Computed values

1. ScTaO4 (P-4m2): PBEsol (remark: without LO-TO splitting) ω_max(Γ) 682 cm⁻¹